Calculated properties

Ba5Si2N6 (P212121), (021) surface, ending in 2 Ba over Ba, N, N and 2 Ba; r2SCAN; theoretical surface bandgap E_g: 0.00 eV
monoclinic CaScO(AsO4) (C2/c, #15), (100) facet, O-terminated, with O and CaScOAs beneath; r2SCAN; theoretical surface bandgap E_g: 3.68 eV
AuInO2 (R-3m), (11-20) surface, ending in AuInO2 over AuInO2; r2SCAN; theoretical surface bandgap E_g: 0.27 eV
Mg2SiO4 (Fd-3m), (111) surface, ending in half a plane of Mg over 4 O; r2SCAN; theoretical surface bandgap E_g: 3.01 eV
orthorhombic La5CuTi2O7S5 (Pnma, #62), (001) facet, S-terminated, with a half-occupied layer of La, LaS and O beneath; r2SCAN; theoretical surface bandgap E_g: 0.84 eV
CdI2-type titanium(II) chloride (P-3m1, #164), (11-21) facet, Cl-terminated, with Ti beneath; r2SCAN+U+rVV10; theoretical surface bandgap E_g: 2.08 eV
triclinic CaSn2F6 (P-1, #2), (010) facet, F-terminated, with SnF beneath; r2SCAN+rVV10; theoretical surface bandgap E_g: 3.66 eV
ZnInAsTe (R3m), (11-20) surface, ending in ZnInAsTe over ZnInAsTe; r2SCAN+rVV10; theoretical surface bandgap E_g: 0.66 eV
NaGaBr4 (Pnma), (100) surface, ending in 2 Br over Na; r2SCAN+rVV10; theoretical surface bandgap E_g: 4.04 eV
triclinic Tl4Nb2S11 (P-1, #2), (110) facet, TlS3-terminated, with Tl beneath; r2SCAN+rVV10; theoretical surface bandgap E_g: 1.31 eV
monoclinic Tl2Sn2S3 (C2/c, #15), (20-1) facet, TlSnS-terminated, with S beneath; r2SCAN+rVV10; theoretical surface bandgap E_g: 0.82 eV
MgVN2 (P2/c), (10-1) surface, ending in MgVN2 over MgVN2; r2SCAN; theoretical surface bandgap E_g: 0.00 eV
O3-sodium chromium oxide (R-3m, #166), (10-11) facet, terminated by a half-occupied layer of Na, with O beneath; r2SCAN+U; theoretical surface bandgap E_g: 2.22 eV
cubic Ag4(SO4)Te (P2_13, #198), (100) facet, terminated by 2 O, with Ag beneath; r2SCAN; theoretical surface bandgap E_g: 1.09 eV
monazite-type strontium chromate(VI), (001) facet, O-terminated, with 2 O beneath; r2SCAN; theoretical surface bandgap E_g: 2.89 eV
MgMn(CO3)2 (R-3), (10-11) surface, ending in half a plane of MgO2 over CO; r2SCAN+U; theoretical surface bandgap E_g: 4.09 eV